According to r²SCAN+rVV10//rev-vdW-DF2, EtCp adsorbed on Al/Ru-terminated RuAl(110) (remark: the same calculation in rev-vdW-DF2 missed its lab check; the slab's lower magnetic state isn't used) has a formation energy with CH4(g) and H2(g) as reference states of 5.86 eV.